Simulation summary

Experiment gives SiO2 (amorphous) an electronic permittivity of 2.15 (high-frequency dielectric constant). With r2SCAN, we obtain for SiO$_2$ (P6$_3$22) (remark: doubtful: the cells may differ in a second way, such as a distortion that only some of them made, so their differences needn't come from the stated change) an average ε$_∞$ of 2.088. With PBEsol, we obtain for Ga$_2$Al$_2$NP$_3$ (C2) (remark: doubtful) an average ε$_∞$ of 9.370 and a directionally averaged long-wavelength refractive index of 3.061. Calculations on Ga$_2$SeTe$_2$ (Cm) with r2SCAN+D4 yield an average ε$_∞$ of 8.179 and a directionally averaged long-wavelength refractive index of 2.860. Calculations on K4Be4AsP3 (Imm2) with PBEsol (remark: doubtful) yield an average ε$_∞$ of 6.610 and a directionally averaged long-wavelength refractive index of 2.571. With PBEsol, we obtain for ordered NaSn$_{0.5}$Ge$_{0.5}$I$_3$ (R3) (remark: doubtful) an average ε$_∞$ of 6.971 and a directionally averaged long-wavelength refractive index of 2.640. With PBEsol, we obtain for ZnGa$_2$Te$_2$Se$_2$ (C2) (remark: doubtful) an average ε$_∞$ of 9.658 and a directionally averaged long-wavelength refractive index of 3.108. Calculations on Cs$_2$CaI$_4$ (I4/mmm) (under biaxial strain of +0.8% in the (001) plane) with PBEsol yield an average ε$_∞$ of 3.221, a directionally averaged long-wavelength refractive index of 1.795 and a linear birefringence (e-ray index minus o-ray index) of -0.008. With AK13, we obtain for CsGaF$_4$ (P4/mmm) an average ε$_∞$ of 2.097, a directionally averaged long-wavelength refractive index of 1.448 and a linear birefringence (e-ray index minus o-ray index) of -0.013. With r2SCAN, we obtain for Rb$_2$HfCl$_4$Br$_2$ (I4/mmm) an average ε$_∞$ of 2.890, a directionally averaged long-wavelength refractive index of 1.700 and a linear birefringence (e-ray index minus o-ray index) of 0.042. With r2SCAN+D3(BJ)-ATM, we obtain for ordered ZnS$_{0.25}$Se$_{0.75}$ (I$\bar{4}$2m) an average ε$_∞$ of 6.158, a directionally averaged long-wavelength refractive index of 2.482 and a linear birefringence (e-ray index minus o-ray index) of 0.001. With PBEsol, we obtain for HfTi$_2$O$_6$ (C2) an average ε$_∞$ of 5.379 and a directionally averaged long-wavelength refractive index of 2.319. Calculations on LiC2S2 (C2/m) with PBEsol (remark: doubtful) yield an average ε$_∞$ of 5.900 and a directionally averaged long-wavelength refractive index of 2.429.